First-principles data

At the r²SCAN level, AuHf4C2 (Cmcm) shows a principal component of the electric field gradient at the gold site of 30.0 ×10²¹ V/m², a gold electric field gradient (EFG) asymmetry parameter of 0.71, an absolute value of eQV_zz/h at the gold nucleus of 397 MHz and a frequency of the uppermost Au NQR line of 214 MHz.

According to r²SCAN, Sc5IrPt2In2 (P4/mbm) has a principal component of the electric field gradient at the iridium site of 8.58 ×10²¹ V/m², an iridium electric field gradient (EFG) asymmetry parameter of 0.00, an absolute value of eQV_zz/h at the iridium nucleus of 169 MHz, a frequency of the uppermost Ir NQR line of 84.6 MHz, a principal component of the electric field gradient at the platinum site of -17.4 ×10²¹ V/m² and a platinum electric field gradient (EFG) asymmetry parameter of 0.68.

According to r²SCAN, Al7Au3Sc (R-3c) has a principal component of the electric field gradient at the gold site of -6.32 ×10²¹ V/m² and a gold electric field gradient (EFG) asymmetry parameter of 0.33.

According to r2SCAN+U, TlNi2IrO6 (R3) has a principal component of the electric field gradient at the iridium site of 6.48 ×10²¹ V/m², an iridium electric field gradient (EFG) asymmetry parameter of 0.00, an absolute value of eQV_zz/h at the iridium nucleus of 128 MHz and a frequency of the uppermost Ir NQR line of 63.9 MHz.

According to r²SCAN, Ba5Ga2As (I4/mcm) has a principal component of the electric field gradient at the gallium site of -4.32 ×10²¹ V/m², a gallium electric field gradient (EFG) asymmetry parameter of 0.58, an absolute value of eQV_zz/h at the gallium nucleus of 17.9 MHz and a frequency of the uppermost Ga NQR line of 9.42 MHz.

At the r²SCAN level, Ba5Zn (C2/m) shows a principal component of the electric field gradient at the zinc site of -1.88 ×10²¹ V/m², a zinc electric field gradient (EFG) asymmetry parameter of 0.50, an absolute value of eQV_zz/h at the zinc nucleus of 5.53 MHz and a frequency of the uppermost Zn NQR line of 1.59 MHz.

At the r2SCAN+U level, SrMnIrO6 (P312) shows a principal component of the electric field gradient at the iridium site of 9.29 ×10²¹ V/m², an iridium electric field gradient (EFG) asymmetry parameter of 0.00, an absolute value of eQV_zz/h at the iridium nucleus of 183 MHz and a frequency of the uppermost Ir NQR line of 91.7 MHz.

At the r²SCAN level, Ni2IrZn (Cm) shows a principal component of the electric field gradient at the iridium site of -4.23 ×10²¹ V/m², an iridium electric field gradient (EFG) asymmetry parameter of 0.28, an absolute value of eQV_zz/h at the iridium nucleus of 83.5 MHz and a frequency of the uppermost Ir NQR line of 42.3 MHz.

At the r²SCAN level, Rb5AuF8 (I-4) shows a principal component of the electric field gradient at the gold site of -16.9 ×10²¹ V/m², a gold electric field gradient (EFG) asymmetry parameter of 0.00, an absolute value of eQV_zz/h at the gold nucleus of 223 MHz and a frequency of the uppermost Au NQR line of 112 MHz.

According to r²SCAN, Ca2VIr3 (P63/mmc) has a principal component of the electric field gradient at the iridium site of 35.3 ×10²¹ V/m², an iridium electric field gradient (EFG) asymmetry parameter of 0.46, an absolute value of eQV_zz/h at the iridium nucleus of 696 MHz and a frequency of the uppermost Ir NQR line of 360 MHz.

At the r²SCAN level, AuNiY (C2/m) shows a principal component of the electric field gradient at the gold site of -9.60 ×10²¹ V/m², a gold electric field gradient (EFG) asymmetry parameter of 0.42, an absolute value of eQV_zz/h at the gold nucleus of 127 MHz and a frequency of the uppermost Au NQR line of 65.3 MHz.

According to r²SCAN, Zn8CuPt2 (Immm) has a principal component of the electric field gradient at the platinum site of -4.28 ×10²¹ V/m² and a platinum electric field gradient (EFG) asymmetry parameter of 0.56.

According to r²SCAN, ordered ScIr2Ga0.5Al0.5 (P4/mmm) has a principal component of the electric field gradient at the iridium site of 0.79 ×10²¹ V/m², an iridium electric field gradient (EFG) asymmetry parameter of 0.98, an absolute value of eQV_zz/h at the iridium nucleus of 15.6 MHz and a frequency of the uppermost Ir NQR line of 8.99 MHz.

According to r²SCAN, WIrP (Pnma) has a principal component of the electric field gradient at the iridium site of 9.48 ×10²¹ V/m², an iridium electric field gradient (EFG) asymmetry parameter of 0.75, an absolute value of eQV_zz/h at the iridium nucleus of 187 MHz and a frequency of the uppermost Ir NQR line of 102 MHz.

According to r²SCAN, Sn2AgPtBa (P4/nmm) has a principal component of the electric field gradient at the silver site of 0.05 ×10²¹ V/m² and a silver electric field gradient (EFG) asymmetry parameter of 0.00.

According to r²SCAN, AlAuMg (Pnma) has a principal component of the electric field gradient at the gold site of 21.1 ×10²¹ V/m² and a gold electric field gradient (EFG) asymmetry parameter of 0.63.

According to r²SCAN, IrIn2O6 (P42/mnm) has a principal component of the electric field gradient at the iridium site of -38.8 ×10²¹ V/m² and an iridium electric field gradient (EFG) asymmetry parameter of 0.55.

At the r²SCAN level, AuFeLa2N (P4/mmm) shows a principal component of the electric field gradient at the gold site of 10.0 ×10²¹ V/m², a gold electric field gradient (EFG) asymmetry parameter of 0.12, an absolute value of eQV_zz/h at the gold nucleus of 132 MHz and a frequency of the uppermost Au NQR line of 66.4 MHz.

According to r²SCAN, Sc5Ru4Hg (P4/mmm) has a principal component of the electric field gradient at the mercury site of -15.7 ×10²¹ V/m², a mercury electric field gradient (EFG) asymmetry parameter of 0.00, an absolute value of eQV_zz/h at the mercury nucleus of 147 MHz and a frequency of the uppermost Hg NQR line of 73.3 MHz.

At the r2SCAN+U level, OsNiRaO6 (P312) shows a principal component of the electric field gradient at the osmium site of -3.61 ×10²¹ V/m², an osmium electric field gradient (EFG) asymmetry parameter of 0.02, an absolute value of eQV_zz/h at the osmium nucleus of 75.1 MHz and a frequency of the uppermost Os NQR line of 37.5 MHz.

According to r²SCAN, Y3Pt2Sn4 (C2/m) has a principal component of the electric field gradient at the platinum site of 22.5 ×10²¹ V/m² and a platinum electric field gradient (EFG) asymmetry parameter of 0.58.

According to r²SCAN, TiScLi2S4 (P2/m) has a principal component of the electric field gradient at the scandium site of 0.28 ×10²¹ V/m², a scandium electric field gradient (EFG) asymmetry parameter of 0.97, an absolute value of eQV_zz/h at the scandium nucleus of 1.49 MHz, a frequency of the uppermost Sc NQR line of 0.286 MHz, a principal component of the electric field gradient at the titanium site of -5.26 ×10²¹ V/m² and a titanium electric field gradient (EFG) asymmetry parameter of 0.27.

According to r²SCAN, IrRu3La8 (Cm) has a principal component of the electric field gradient at the iridium site of 11.8 ×10²¹ V/m², an iridium electric field gradient (EFG) asymmetry parameter of 0.64, an absolute value of eQV_zz/h at the iridium nucleus of 234 MHz and a frequency of the uppermost Ir NQR line of 125 MHz.

At the r²SCAN level, Ba4AgIn3 (P4/mmm) shows a principal component of the electric field gradient at the silver site of -2.84 ×10²¹ V/m² and a silver electric field gradient (EFG) asymmetry parameter of 0.00.